Simulation summary

| Formula | Symmetry | Case | Theory | Remark | Result | lab value |
|---|---|---|---|---|---|---|
| GeY2Sb2Te7 | P3m1 | - | DFT (LDA) | - | reciprocal of the direction-averaged inverse hole effective mass 0.345 mₑ | - |
| rutile TiO2 | P42/mnm | +1.5% biaxial strain in the (001) plane, other dimensions held | DFT-r2SCAN | - | reciprocal of the direction-averaged inverse hole effective mass 3.644 mₑ; energy difference ΔE with respect to the unstrained lattice 6.768 meV/atom; mean in-plane stress (negative in compression) 6.648 GPa | unstrained TiO2 (anatase, I41/amd): hole mass 0.8 m_e |
| ordered GaTe0.25Se0.5S0.25 | P3m1 | P3m1 ordering, 12% unlike pairs | PBE+D3(BJ) | - | reciprocal of the direction-averaged inverse hole effective mass 0.293 mₑ; total energy minus that of the P3m1 configuration in which 25% of pairs are unlike 0.351 meV/atom | - |
| Sn3S2Se4 | P3m1 | +1.5% uniaxial strain along [1-100], other dimensions held | PBE+D3(BJ) | - | reciprocal of the direction-averaged inverse hole effective mass 0.710 mₑ; energy difference ΔE with respect to the unstrained lattice 1.786 meV/atom; tension-positive uniaxial stress 1.575 GPa | - |
| S | P3121 | - | DFT-PBEsol | - | reciprocal of the direction-averaged inverse hole effective mass 0.863 mₑ | - |
| HgCd2BeSe4 | Pm | - | revPBE | doubtful | reciprocal of the direction-averaged inverse hole effective mass 0.187 mₑ | - |
| PaYBa2O6 | Fm-3m | - | DFT-r2SCAN | doubtful | reciprocal of the direction-averaged inverse hole effective mass 1.021 mₑ | - |
| InLiTe2 | P-4m2 | - | MS2 | - | reciprocal of the direction-averaged inverse hole effective mass 0.361 mₑ | - |
| SiO2 | P6222 | +3% biaxial strain in (10-10), no Poisson relaxation | DFT-PBEsol | doubtful | reciprocal of the direction-averaged inverse hole effective mass 2.779 mₑ | - |
| rutile-type ZnF2 | - | under uniaxial strain of +1.6% in the [100] direction, other dimensions fixed | mBJ | - | reciprocal of the direction-averaged inverse hole effective mass 2.857 mₑ | - |
| LiScAs2O7 | C2 | -1.2% uniaxial strain along [100] | DFT-PBE | doubtful | reciprocal of the direction-averaged inverse hole effective mass 3.711 mₑ | - |
| AlYO3 | R32 | - | DFT-PBEsol | doubtful | reciprocal of the direction-averaged inverse hole effective mass 1.675 mₑ | - |
| wurtzite BeO | P63mc | - | DFT-r2SCAN | - | reciprocal of the direction-averaged inverse hole effective mass 1.043 mₑ | - |
| La4N3F3 | P2/m | -3% isotropic strain within the (001) plane | DFT-PBE | - | reciprocal of the direction-averaged inverse hole effective mass 1.266 mₑ; energy difference ΔE with respect to the unstrained lattice 10.50 meV/atom; mean in-plane stress (negative in compression) -3.178 GPa | - |
| Zr2LaKO6 | P4/mmm | - | DFT-PBEsol | doubtful | reciprocal of the direction-averaged inverse hole effective mass 1.557 mₑ | - |
| PtSnSSe3 | - | sheet | GLLB-SC | - | reciprocal of the direction-averaged inverse hole effective mass 0.470 mₑ | - |
| ScBN2 | R3m | - | DFT-PBE | doubtful | reciprocal of the direction-averaged inverse hole effective mass 2.968 mₑ | - |
| ordered In0.2Ga0.4Al0.4P | R3m | - | DFT-PBEsol | - | reciprocal of the direction-averaged inverse hole effective mass 0.304 mₑ | - |
| GeSi4C5 | I-4m2 | +2.4% biaxial strain in the (001) plane, other dimensions held | GFN1-xTB (tight binding) | doubtful | reciprocal of the direction-averaged inverse hole effective mass 0.700 mₑ | - |
| AlGa2LuS6 | R3 | +4.5% biaxial strain in (0001), no Poisson relaxation | rev-vdW-DF2 | - | reciprocal of the direction-averaged inverse hole effective mass 0.625 mₑ | - |
| TiSiC2 | R3m | - | optB88-vdW | - | reciprocal of the direction-averaged inverse hole effective mass 1.418 mₑ | - |
| Zn2MgO3 | Cm | uniaxial strain ε = +1.6% along [100] | DFT-PBE | doubtful: the differences between the cells may be largely numerical noise or rounding | reciprocal of the direction-averaged inverse hole effective mass 0.764 mₑ | - |
| ZnSiO3 | Ibam | uniaxial strain ε = -0.5% along [010] | DFT (LDA) | - | reciprocal of the direction-averaged inverse hole effective mass 1.624 mₑ | - |
| 3C-SiC | F-43m | -1.5% biaxial strain in the (111) plane | GFN1-xTB (tight binding) | - | reciprocal of the direction-averaged inverse hole effective mass 0.741 mₑ; energy difference ΔE with respect to the unstrained lattice 8.005 meV/atom; mean in-plane stress (negative in compression) -7.763 GPa | unstrained SiC (3C, F-43m): hole mass 0.45 m_e |